Calculated properties

We ran HSE06 (partly with r2SCAN force constants) + T-matrix and Boltzmann transport on Mg on Zn's site in ZnTe (F-43m) (neutral, 1e20 defects/cm³, 300 K, relaxation-time approximation) (remark: the same calculation in r2SCAN missed its lab check; the change in the bonds probably reaches beyond the atoms calculated) and found that its 50% accumulation frequency of the lattice thermal conductivity is 0.96 THz and its mean free path below which phonons carry 50% of the heat is 410 nm. When a barium substitutional on indium in rhombohedral indium gallium zinc oxide (No. 160) (ordered host, 1×10²⁰ defects per cm³ in charge state -1, at 300 K, within the RTA, excluding free-carrier scattering) is calculated with PBEsol (partly with r2SCAN force constants) + T-matrix and Boltzmann transport (remark: the same calculation in r2SCAN missed its lab check on dopants that give free carriers; the defect's scattering is probably a little low; the real, disordered material conducts heat much less well), the 50% accumulation frequency of the lattice thermal conductivity is 1.6 THz and the mean free path below which phonons carry 50% of the heat is 130 nm. When a rhodium substitutional on silicon in β-silicon nitride (charge state +1, free-carrier scattering neglected, defect concentration 1 × 10²⁰ cm⁻³, T = 300 K, RTA) is calculated with HSE06 (partly with r2SCAN force constants) + T-matrix and Boltzmann transport (remark: the same calculation in r2SCAN missed its lab check on dopants that give free carriers; the defect's scattering is probably a little low; may not be converged in the phonon mesh; this method makes the pure crystal's conductivity far too high), the 50% accumulation frequency of the lattice thermal conductivity is 3.2 THz and the mean free path below which phonons carry 50% of the heat is 66 nm. We ran r2SCAN + T-matrix and Boltzmann transport on an iridium substitutional on carbon in 4H-silicon carbide (4H, C(k) site, q = -1, off-center Ir, no phonon-carrier scattering, n_def = 1×10²⁰ cm⁻³, BTE-RTA at 300 K) (remark: this method missed its lab check on dopants that give free carriers; the defect's scattering is probably a little low) and found that its 50% accumulation frequency of the lattice thermal conductivity is 4.8 THz and its mean free path below which phonons carry 50% of the heat is 120 nm. When a palladium substitutional on magnesium in rocksalt magnesium oxide (charge state +2, free-carrier scattering neglected, defect concentration 1 × 10²⁰ cm⁻³, T = 300 K, RTA) is calculated with HSE06 (partly with r2SCAN force constants) + T-matrix and Boltzmann transport (remark: the same calculation in r2SCAN missed its lab check on dopants that give free carriers; the defect's scattering is probably a little low), the 50% accumulation frequency of the lattice thermal conductivity is 5.9 THz and the mean free path below which phonons carry 50% of the heat is 28 nm.